Compound, Symmetry, System, Method, Remark, Result
MgAl2GeN4, Pmn2_1, -, HSE06 hybrid DFT, -, magnetic moment 0.00 Bohr magnetons per atom
Si2N3H, Cmc2_1, -, r²SCAN+rVV10, -, self-trapping energy of the hole polaron 0.30 eV; hole polaron level above the VBM 1.03 eV
Ba3BiO, Pm-3m, (211) surface, r²SCAN+rVV10, -, γ_surf 0.49 J/m^2
Li3Ag2, P4/mmm, -, r2SCAN meta-GGA, -, mean atomic volume 16.4 Å3/atom
YAlO3, Pnma, (100) surface, band alignment in G0W0 (on r²SCAN's bands), -, "G₀W₀ ionization energy (IE) of the lowest-energy facet 8.62 eV; E_vac − E_CBM (G0W0, most stable face) 0.24 eV"
GdCuO3, Pnma, -, HSE06 hybrid DFT, -, mean atomic volume 11.8 Å3/atom
Nb12AlSn3, Pmmm, -, r2SCAN meta-GGA, -, magnetic moment 0.00 Bohr magnetons per atom
SmAgZnP2, P3m1, -, "HSE06 with spin-orbit coupling where it matters, averaged at 300 K, over all directions", without spin-orbit coupling, HSE06 mean hole effective mass m_h* 0.26 m₀